Calculated properties

crystal & symmetry & case & theory & remark & result \\
\hline
Hf2Ni9Ge & P4/mmm & (001) surface, no spin & DFT (r2SCAN) & - & surface energy σ 2.26 J m⁻² \\
VBSeS$_{3}$ & C2/m & - & r2SCAN+rVV10 & the magnetic order is undecided & largest site-resolved magnetic moment 1.24 μB; magnetization 0.14 T; unsigned degree of spin polarisation at E$_{F}$ 78 %; min(E$_{non}$-FM) − E$_{FM}$ 0.0 meV per magnetic atom \\
Re$_{2}$Ba$_{3}$O$_{9}$ & R$\bar{3}$m & - & hybrid DFT (HSE06) & - & average volume per atom 14.1 Å3/atom \\
V4As3 & Cmcm & - & DFT-PBEsol & - & density 7.11 g cm⁻³; DOS(E$_{F}$) 0.82 per eV per atom \\
ZrTi2Si & P42/n & - & DFT (r2SCAN) & - & average volume per atom 18.1 Å3/atom \\
FeAlSi & P4/nmm & - & DFT (r2SCAN) & - & net magnetization 0.00 μ_B/atom \\
CuBi3 & Pmna & - & r2SCAN+rVV10 & - & density 9.63 g cm⁻³; E$_{compound}$ − E$_{competing}$ phases 64 meV per atom; atomisation energy per atom 2.88 eV atom⁻¹; DOS(E$_{F}$) 0.27 per eV per atom \\
Al2AsP & I-42d & - & DFT (r2SCAN) & - & net magnetization 0.00 μ_B/atom \\